Computed values

Crystal	System	Functional	Remark	Result
clean Ru(0001) surface	surface Ru atom (bonded to 9 Ru, and to N of the adsorbate; 0.1 Å above the adsorbate-free surface's top heavy atom; one of 4 alike) beside reacted Ta(NMe2)5 (split into C8H24N4Ta (on Ru) and C2H6N (on Ru)), coverage 0.99 per nm²	PBEsol ΔSCF on r²SCAN+rVV10 geometries	its lab check passed, but had no case like this; other products may be lower	Fermi-referenced Ru 3d5/2 XPS binding energy calibrated to a single measured peak 279.85 eV; Ru 3d5/2 relative binding energy (substrate line set to zero) -0.15 eV
bare RuAl(110)	surface Ru atom (bonded to 6 Al and 4 Ru, and to Cl and W of the adsorbate; 0.2 Å above the adsorbate-free surface's top heavy atom; one of 2 alike) beside reacted WOCl4 (split into Cl3OW (on Al and Ru) and Cl (on Al and Ru)), coverage 1.00 per nm²	PBEsol ΔSCF on r²SCAN+rVV10 geometries	its lab check passed, but had no case like this; its calibration, in a metal, may not carry over; other products may be lower	Fermi-referenced Ru 3d5/2 XPS binding energy calibrated to a single measured peak 279.16 eV